(101) face of alpha-cristobalite SiO2 carrying 4.9 hydroxyls per square nanometre as single silanols, W atom (in F4HOW; bonded to O and 4 F, and to O of the surface) of the adsorbed product of the step O-WF5* + H2O → O-WF4(OH)* + HF (earlier: WF6 binds at O-H and loses F as HF), coverage 0.61 × 10¹⁴ cm⁻²
functional: HSE06 ΔSCF on r2SCAN+rVV10 geometries
remark: its lab check passed, but had no case like this; its calibration, in a metal, may not carry over; the product may have lower forms; less sure, as electrons probably drifted into a level that the hole pulls down; functionals disagree widely; less sure for a transition metal in a compound
tungsten 4f7/2 ionisation energy referred to the adsorbate-free surface's vacuum level after calibration against a single measured line: 44.10 eV

the gas-phase dissociative ionization e⁻ + HfMe(OMe) → HfMe + OCH3⁺ (rearranged) + 2 e⁻
functional: ωB97M-V//ωB97X-D3(BJ)
remark: not checked against measurements
Eth (thermochemical, 0 K): 12.28 eV